Simulation summary

According to Stillinger-Weber (force field), CdHgZn2Te4 in Aem2, no. 39 (Cm ordering, 62% unlike pairs) has a transverse speed of sound in a polycrystal of 1.713 km/s and an elastic Debye temperature of 182.0 K.

According to optPBE-vdW, Y8CoAg2 in C2/m (remark: doubtful: it includes the strain energy of another functional's geometry) has an energy of formation of -0.15 eV per atom.